Simulation summary

Q: What does r²SCAN+D3(BJ) give for C<sub>4</sub>F<sub>6</sub> in R-3m, No. 166 (at p = 3 GPa)?
A: The calculated smallest direct gap is 6.382 eV.

Q: What does revM11 give for Pb<sub>2</sub>ZrCaO<sub>6</sub> in F-43m, No. 216?
A: The calculated smallest direct gap is 9.773 eV and the median energy of the optical transitions is 13.92 eV.

Task: estimate the LDA result for KBrF<sub>6</sub> in R-3m, No. 166.
Answer: calculated smallest direct gap 3.720 eV

Task: estimate the PBEsol result for Cs2Li4MoO6 in P-3m1.
Answer: calculated smallest direct gap 2.381 eV